Formula	Symmetry	Functional	Formation energy [eV/atom]
SnHf<sub>2</sub>SSe<sub>5</sub>	No. 156	r2SCAN+D3(BJ)	-1.24